We ran rVV10 on Ta2VW3 [P4/mmm] (remark: doubtful: it includes the strain energy of another functional's geometry) and found that its ΔH$_f$ is 0.0 eV per atom.

When LiCuZnHfS$_4$ [P222] (+1% strain applied along the [010] axis) is calculated with HSE06, the electron band mass is 0.50 mₑ.

When C$_8$H$_{18}$As$_2$O$_4$ [C2/m] is calculated with r2SCAN+D3(BJ) (remark: doubtful), the hole effective mass m$_h$* harmonically averaged over directions is 4.103 mₑ.

We ran LDA on Ga$_4$Al$_2$P$_3$As$_3$ [Pm] and found that its calculated E$_g$ is 1.1 eV.